Calculated properties

Crystal  Case  Functional  Remark  Final-state (FS) bond length of the new H–O bond [angstrom]  Final-state (FS) bond length of the new S–Si bond [angstrom]
low-cristobalite SiO2(101) carrying 4.9 surface-bound NH2 species per nm²  reaction BuSH → SBu* + H* (by S-H scission, opening one of the surface's Si-O bonds; BuSH = butanethiol), in-plane cell area 1.63 nm²  r2SCAN+rVV10  the slab has a lower form; the surface is metastable, as it has a lower form  0.98  2.16